With r2SCAN+rVV10, we obtain for triclinic HgBe3O4 in P1 a calculated band gap Eg of 1.61 eV.
Calculations on rhombohedral BiZn2Mn2AlTe4 in R3m with r2SCAN+rVV10 yield a G of 18 GPa and an elastic modulus of 48 GPa.
Calculations on cubic Ca2Cu3Mn3Tc8O24 in Pm-3 with r2SCAN+U yield a formation energy per atom of -1.84 eV per atom.
Calculations on KNaBi4V2O12 in P1 with r2SCAN+rVV10 yield a G of 21 GPa and an elastic modulus of 54 GPa.